Calculated properties

β-Si₃N₄(0001) with OH and NH coverages of 6.0 and 6.0 nm⁻², etch step (*N)2(*NH)Si(OH) + HF(g) + NH3(g) → (*N)2SiF(OH)···*NH2 + NH3(g) (HF adding across the Si-N back bond (to *NH), with NH3 as the proton's relay), simulation box with 1.50 nm² in-plane area
functional: rev-vdW-DF2//r2SCAN+rVV10
remark: r2SCAN+rVV10 missed its lab check on barriers; a higher saddle may lie on the way; a lower path may exist; the saddle covers only a later part of the step; the saddle covers only part of the step; the surface is metastable, as it has a lower form
reverse barrier (from an intermediate): 0.88 eV